Calculated properties

* amorphous mixed oxide of indium, gallium and zinc in the atomic proportions 2:1:2, O atom (bonded to 2 In and 1 Zn; 3.13 Å from the defect) at an O vacancy (charge 0; the missing O was bonded to 1 In, 1 Ga and 1 Zn; nearest metals Ga at 1.7 Å, Zn at 1.8 Å, Zn at 2.6 Å, In at 2.9 Å and Ga at 3.7 Å): HSE06 on r2SCAN geometries (remark: such values missed their lab check; a learned potential made the glass) quadrupole coupling C_Q of ¹⁷O 5.56 MHz
* a-GaZnO (Ga:Zn = 1:2), O atom (bonded to 1 Ga and 3 Zn; 3.09 Å from the defect) at interstitial H (charge -1; as H on metal; nearest metals Zn at 1.6 Å, Zn at 1.6 Å, Ga at 3.0 Å, Zn at 3.5 Å and Zn at 3.6 Å): LAK on r2SCAN geometries (remark: such values missed their lab check; a learned potential made the glass; usually not the lowest form at this charge; includes a lasting rearrangement of the glass) quadrupole coupling C_Q of ¹⁷O -2.47 MHz
* amorphous In-Ga-Zn oxide (In:Ga:Zn = 10:1:1), O atom (bonded to 2 In and 1 Ga; to 3 In and 1 Ga without the defect; 2.56 Å from the defect) at an O vacancy (charge +2; the missing O was bonded to 3 In and 1 Ga; nearest metals Ga at 2.2 Å, In at 2.3 Å, In at 2.8 Å and Ga at 3.9 Å): LAK on r2SCAN geometries (remark: such values missed their lab check; a learned potential made the glass; includes a lasting rearrangement of the glass) quadrupole coupling C_Q of ¹⁷O 4.85 MHz
* a-GaZnO (Ga:Zn = 1:1), O atom (bonded to 1 Ga and 3 Zn; 3.75 Å from the defect) at an O vacancy (charge 0; the missing O was bonded to 1 Ga and 3 Zn; nearest metals Zn at 1.4 Å, Zn at 1.8 Å, Zn at 2.1 Å, Ga at 2.2 Å and Ga at 3.5 Å): LAK on r2SCAN geometries (remark: such values missed their lab check; a learned potential made the glass) quadrupole coupling C_Q of ¹⁷O -2.95 MHz
* a-GaZnO (Ga:Zn = 5:1), O atom (bonded to 3 Ga; 3.75 Å from the defect) at an O vacancy (charge 0; the missing O was bonded to 3 Ga; nearest metals Ga at 1.5 Å, Ga at 1.7 Å, Ga at 2.9 Å, Ga at 3.0 Å and Zn at 3.5 Å): LAK on r2SCAN geometries (remark: such values missed their lab check; a learned potential made the glass) quadrupole coupling C_Q of ¹⁷O 5.94 MHz
* a-InZnO (In:Zn = 2:1), O atom (neighbours Zn at 2.05 Å (which has 4 O), In at 2.09 Å (5 O), In at 2.22 Å (6 O), In at 2.22 Å (6 O); 3.5 Å from the defect) at an O vacancy holding one H (charge -1; as H on metal; the missing O was bonded to 2 In and 1 Zn; nearest metals In at 1.4 Å, In at 2.0 Å, Zn at 3.1 Å, Zn at 3.2 Å and In at 3.7 Å): LAK on r2SCAN geometries (remark: such values missed their lab check; a learned potential made the glass; metals trap two of the electrons, and in HSE06 such forms are almost never as stable as charge +1; includes a lasting rearrangement of the glass) quadrupole coupling C_Q of ¹⁷O -2.22 MHz, field-gradient asymmetry η 0.71
* amorphous mixed oxide of indium, gallium and zinc in the atomic proportions 5:1:6, O atom (bonded to 4 Zn; 3.23 Å from the defect) at an O vacancy (charge 0; the missing O was bonded to 2 In and 2 Zn; nearest metals In at 1.7 Å, Zn at 1.7 Å, In at 2.4 Å, Zn at 2.7 Å and Zn at 3.1 Å): LAK on r2SCAN geometries (remark: such values missed their lab check; a learned potential made the glass) quadrupole coupling C_Q of ¹⁷O 2.09 MHz
* amorphous In-Ga oxide (In:Ga = 1:2), O atom (bonded to 1 In and 2 Ga; 1.80 Å from the defect) at interstitial H (charge +1; as a hydroxyl; nearest metals Ga at 2.6 Å, Ga at 2.6 Å, Ga at 2.7 Å, Ga at 3.1 Å and In at 3.3 Å): HSE06 on r2SCAN geometries (remark: such values missed their lab check; a learned potential made the glass; includes a lasting rearrangement of the glass) quadrupole coupling C_Q of ¹⁷O -4.01 MHz
* amorphous mixed oxide of indium, gallium and zinc in the atomic proportions 2:3:1, O atom (bonded to 1 In and 2 Ga; 3.22 Å from the defect) at an O vacancy (charge +2; the missing O was bonded to 2 In and 2 Zn; nearest metals In at 1.8 Å, Zn at 2.0 Å, Zn at 2.3 Å, In at 3.0 Å and Ga at 3.3 Å): HSE06 on r2SCAN geometries (remark: such values missed their lab check; a learned potential made the glass) quadrupole coupling C_Q of ¹⁷O 5.68 MHz
* a-InZnO (In:Zn = 1:3), O atom (bonded to 1 In and 2 Zn; to 1 In and 3 Zn without the defect; 2.95 Å from the defect) at an O vacancy with one H 3.5 Å away (charge -1; as H on metal; the missing O was bonded to 1 In and 3 Zn; the metals nearest to the vacant site are Zn at 1.5 Å, Zn at 2.0 Å, Zn at 2.1 Å, In at 2.1 Å and In at 3.5 Å): HSE06 on r2SCAN geometries (remark: such values missed their lab check; a learned potential made the glass; it may ionize in a larger cell; metals trap two of the electrons, and in HSE06 such forms are almost never as stable as charge +1) quadrupole coupling C_Q of ¹⁷O -3.14 MHz
* amorphous In-Ga-Zn oxide (In:Ga:Zn = 1:4:1), O atom (bonded to 3 Ga and 1 Zn; 3.46 Å from the defect) at interstitial H (charge -1; as a hydroxyl; nearest metals Ga at 2.4 Å, In at 2.4 Å, Ga at 2.5 Å, Zn at 2.6 Å and Ga at 2.7 Å): r2SCAN (remark: such values missed their lab check; a learned potential made the glass; metals trap two of the electrons, and in HSE06 such forms are almost never as stable as charge +1) quadrupole coupling C_Q of ¹⁷O -3.51 MHz, field-gradient asymmetry η 0.50
* a-InGaZnO4 (cooling rate 3 K/ps), O atom (bonded to 1 In, 1 Ga and 1 Zn; 2.80 Å from the defect) at an O vacancy with one H 2.4 Å away (charge -1; as H on metal; the missing O was bonded to 2 Ga and 1 Zn; the metals nearest to the vacant site are Zn at 1.4 Å, Ga at 1.4 Å, Ga at 2.0 Å, Zn at 3.4 Å and Zn at 3.7 Å): r2SCAN (remark: such values missed their lab check; a learned potential made the glass; it may ionize in a larger cell; metals trap two of the electrons, and in HSE06 such forms are almost never as stable as charge +1) quadrupole coupling C_Q of ¹⁷O 5.50 MHz, field-gradient asymmetry η 0.03
* amorphous In-Ga-Zn oxide (In:Ga:Zn = 3:1:1), O atom (bonded to 3 In; 3.71 Å from the defect) at interstitial H (charge -1; as a hydroxyl; nearest metals Zn at 2.4 Å, Zn at 2.7 Å, In at 2.7 Å, In at 2.9 Å and In at 2.9 Å): LAK on r2SCAN geometries (remark: such values missed their lab check; a learned potential made the glass; metals trap two of the electrons, and in HSE06 such forms are almost never as stable as charge +1; includes a lasting rearrangement of the glass) quadrupole coupling C_Q of ¹⁷O 5.72 MHz
* amorphous In-Ga-Zn oxide (In:Ga:Zn = 5:1:3), O atom (bonded to 3 In and 1 Zn; to 2 In and 1 Zn without the defect; 3.93 Å from the defect) at interstitial H (charge +1; as a hydroxyl; nearest metals Ga at 2.3 Å, In at 2.5 Å, Ga at 2.8 Å, In at 2.9 Å and Zn at 3.0 Å): LAK on r2SCAN geometries (remark: such values missed their lab check; a learned potential made the glass; includes a lasting rearrangement of the glass) quadrupole coupling C_Q of ¹⁷O -2.31 MHz
* a-InZnO (In:Zn = 1:1), O atom (bonded to 3 In and 1 Zn; 3.59 Å from the defect) at interstitial H (charge +1; as a hydroxyl; nearest metals Zn at 2.5 Å, Zn at 2.6 Å, Zn at 2.6 Å, In at 2.6 Å and In at 2.8 Å): HSE06 on r2SCAN geometries (remark: such values missed their lab check; a learned potential made the glass; the sign means little, as η is near 1) quadrupole coupling C_Q of ¹⁷O 2.57 MHz
* amorphous mixed oxide of indium, gallium and zinc in the atomic proportions 1:1:4, O atom (bonded to 4 Zn; 2.58 Å from the defect) at an O vacancy with one H 3.4 Å away (charge -1; as H on metal; the missing O was bonded to 1 Ga and 2 Zn; the metals nearest to the vacant site are Zn at 1.6 Å, Zn at 1.7 Å, Zn at 2.1 Å, Zn at 2.2 Å and Zn at 3.3 Å): LAK on r2SCAN geometries (remark: such values missed their lab check; a learned potential made the glass; it may ionize in a larger cell; metals trap two of the electrons, and in HSE06 such forms are almost never as stable as charge +1; includes a lasting rearrangement of the glass) quadrupole coupling C_Q of ¹⁷O -2.49 MHz
* a-GaZnO (Ga:Zn = 2:1), O atom (bonded to 1 Ga and 2 Zn; to 1 Ga and 3 Zn without the defect; 2.90 Å from the defect) at an O vacancy holding two H (charge 0; as two H on metals; the missing O was bonded to 2 Ga and 1 Zn; nearest metals Ga at 1.7 Å, Zn at 1.8 Å, Ga at 2.1 Å, Ga at 3.0 Å and Ga at 3.3 Å): HSE06 on r2SCAN geometries (remark: such values missed their lab check; a learned potential made the glass) quadrupole coupling C_Q of ¹⁷O 4.46 MHz
* a-InGaO (In:Ga = 1:1), O atom (neighbours Ga at 1.85 Å (which has 4 O), Ga at 1.88 Å (5 O), In at 2.00 Å (5 O); 2.44 Å from the defect) at interstitial H (charge -1; as H on metal; nearest metals Ga at 1.8 Å, In at 2.1 Å, In at 2.3 Å, In at 3.0 Å and Ga at 3.3 Å): HSE06 on r2SCAN geometries (remark: such values missed their lab check; a learned potential made the glass; usually not the lowest form at this charge) quadrupole coupling C_Q of ¹⁷O 5.11 MHz, field-gradient asymmetry η 0.27
* a-InZnO (In:Zn = 1:2), O atom (bonded to 2 In and 2 Zn; 3.87 Å from the defect) at an O vacancy holding one H (charge +1; as H on metal; the missing O was bonded to 3 In and 2 Zn; nearest metals Zn at 1.9 Å, In at 2.1 Å, In at 2.5 Å, In at 2.7 Å and Zn at 2.7 Å): HSE06 on r2SCAN geometries (remark: such values missed their lab check; a learned potential made the glass) quadrupole coupling C_Q of ¹⁷O 4.63 MHz
* a-GaZnO (Ga:Zn = 1:5), O atom (bonded to 4 Zn; 3.61 Å from the defect) at interstitial H (charge -1; as a hydroxyl; nearest metals Zn at 2.4 Å, Zn at 2.6 Å, Zn at 2.7 Å, Zn at 2.7 Å and Zn at 2.7 Å): LAK on r2SCAN geometries (remark: such values missed their lab check; a learned potential made the glass; metals trap two of the electrons, and in HSE06 such forms are almost never as stable as charge +1; includes a lasting rearrangement of the glass) quadrupole coupling C_Q of ¹⁷O 1.80 MHz
* a-InZnO (In:Zn = 5:1), O atom (bonded to 4 In; 2.46 Å from the defect) at an O vacancy (charge +2; the missing O was bonded to 3 In; nearest metals In at 2.3 Å, In at 2.5 Å, In at 2.8 Å, In at 3.2 Å and In at 3.2 Å): r2SCAN (remark: such values missed their lab check; a learned potential made the glass) quadrupole coupling C_Q of ¹⁷O -2.80 MHz, field-gradient asymmetry η 0.58
* a-InGaO (In:Ga = 1:5), O atom (bonded to 3 Ga; 3.62 Å from the defect) at interstitial H (charge +1; as a hydroxyl; nearest metals Ga at 2.3 Å, In at 2.4 Å, Ga at 2.5 Å, In at 2.7 Å and Ga at 2.8 Å): HSE06 on r2SCAN geometries (remark: such values missed their lab check; a learned potential made the glass; the sign means little, as η is near 1) quadrupole coupling C_Q of ¹⁷O 5.25 MHz
* amorphous mixed oxide of indium, gallium and zinc in the atomic proportions 2:1:3, O atom (bonded to 1 In and 3 Zn; 2.61 Å from the defect) at an O vacancy holding one H (charge -1; as H on metal; the missing O was bonded to 3 In and 1 Zn; nearest metals In at 2.0 Å, In at 2.1 Å, Zn at 2.4 Å, Zn at 3.2 Å and Zn at 3.2 Å): LAK on r2SCAN geometries (remark: such values missed their lab check; a learned potential made the glass; it may ionize in a larger cell; metals trap two of the electrons, and in HSE06 such forms are almost never as stable as charge +1; includes a lasting rearrangement of the glass) quadrupole coupling C_Q of ¹⁷O 2.43 MHz
* am-In2O3, O atom (bonded to 4 In; to 3 In without the defect; 3.74 Å from the defect) at interstitial H (charge +1; as a hydroxyl; nearest metals In at 2.4 Å, In at 2.6 Å, In at 2.7 Å, In at 2.9 Å and In at 3.0 Å): HSE06 on r2SCAN geometries (remark: such values missed their lab check; a learned potential made the glass) quadrupole coupling C_Q of ¹⁷O -4.10 MHz
* amorphous In-Ga-Zn oxide (In:Ga:Zn = 3:2:1), O atom (bonded to 2 In and 2 Zn; 3.69 Å from the defect) at interstitial H (charge +1; as a hydroxyl; nearest metals Zn at 2.4 Å, In at 2.5 Å, Zn at 2.5 Å, Ga at 2.6 Å and Zn at 2.7 Å): HSE06 on r2SCAN geometries (remark: such values missed their lab check; a learned potential made the glass) quadrupole coupling C_Q of ¹⁷O 2.13 MHz
* am-Ga2O3, O atom (bonded to 3 Ga; 2.73 Å from the defect) at interstitial H (charge -1; as a hydroxyl; nearest metals Ga at 2.4 Å, Ga at 2.4 Å, Ga at 2.6 Å, Ga at 2.6 Å and Ga at 2.6 Å): LAK on r2SCAN geometries (remark: such values missed their lab check; a learned potential made the glass; metals trap two of the electrons; includes a lasting rearrangement of the glass) quadrupole coupling C_Q of ¹⁷O 5.22 MHz
* amorphous mixed oxide of indium, gallium and zinc in the atomic proportions 1:3:6, O atom (bonded to 1 Ga and 2 Zn; 3.67 Å from the defect) at an O vacancy holding one H (charge -1; as H on metal; the missing O was bonded to 2 Ga and 2 Zn; nearest metals Zn at 1.8 Å, Zn at 2.2 Å, Ga at 2.7 Å, Ga at 3.1 Å and Ga at 3.4 Å): LAK on r2SCAN geometries (remark: such values missed their lab check; a learned potential made the glass; it may ionize in a larger cell; metals trap two of the electrons, and in HSE06 such forms are almost never as stable as charge +1) quadrupole coupling C_Q of ¹⁷O 4.12 MHz
* amorphous mixed oxide of indium, gallium and zinc in the atomic proportions 1:2:1, O atom (bonded to 1 In and 2 Ga at 1.83 to 2.13 Å), defect-free, melt-quenched sample 8: r2SCAN with semicore states (remark: such values missed their lab check; a learned potential made the glass) quadrupole coupling C_Q of ¹⁷O 5.84 MHz
* a-InGaO (In:Ga = 3:1), O atom (bonded to 2 In and 2 Ga; to 3 In and 1 Ga without the defect; 2.17 Å from the defect) at an O vacancy (charge +2; the missing O was bonded to 2 In and 2 Ga; nearest metals Ga at 2.3 Å, In at 2.3 Å, Ga at 2.4 Å, In at 2.6 Å and Ga at 3.4 Å): LAK on r2SCAN geometries (remark: such values missed their lab check; a learned potential made the glass; includes a lasting rearrangement of the glass) quadrupole coupling C_Q of ¹⁷O -2.62 MHz
* amorphous mixed oxide of indium, gallium and zinc in the atomic proportions 2:1:1, O atom (bonded to 3 In and 1 Ga; 3.31 Å from the defect) at an O vacancy with one H 2.1 Å away (charge -1; as H on metal; the missing O was bonded to 2 Ga and 1 Zn; the metals nearest to the vacant site are Ga at 1.6 Å, Zn at 1.9 Å, Ga at 1.9 Å, Ga at 2.7 Å and Zn at 3.4 Å): r2SCAN (remark: such values missed their lab check; a learned potential made the glass; it may ionize in a larger cell; metals trap two of the electrons, and in HSE06 such forms are almost never as stable as charge +1) quadrupole coupling C_Q of ¹⁷O -1.24 MHz, field-gradient asymmetry η 0.46
* amorphous mixed oxide of indium, gallium and zinc in the atomic proportions 1:3:2, O atom (bonded to 1 In, 1 Ga and 2 Zn; 3.50 Å from the defect) at an O vacancy holding one H (charge +1; as H on metal; the missing O was bonded to 2 In, 1 Ga and 1 Zn; nearest metals In at 2.0 Å, Zn at 2.1 Å, In at 2.4 Å, Ga at 3.0 Å and Ga at 3.3 Å): HSE06 on r2SCAN geometries (remark: such values missed their lab check; a learned potential made the glass) quadrupole coupling C_Q of ¹⁷O -2.70 MHz
* a-InGaO (In:Ga = 2:1), O atom (bonded to 2 In and 1 Ga; 1.61 Å from the defect) at an O vacancy (charge +2; the missing O was bonded to 3 In; nearest metals In at 1.8 Å, In at 2.1 Å, In at 2.5 Å, In at 3.3 Å and Ga at 3.3 Å): LAK on r2SCAN geometries (remark: such values missed their lab check; a learned potential made the glass; includes a lasting rearrangement of the glass) quadrupole coupling C_Q of ¹⁷O 4.34 MHz